Simulation summary

[DD-RSH-CAM] C-type dysprosium oxide, B in an interstitial position (B_i): B–O nearest-neighbour bond length for charge -3 = 1.49 Å
[DFT-HSE06] YAG (YAG), B incorporated on the Y sublattice (B_Y) (remark: this charge state isn't settled): B–O nearest-neighbour bond length for charge +3 = 1.49 Å, Δr(B) from the lattice site, q = +3 = 1.05 Å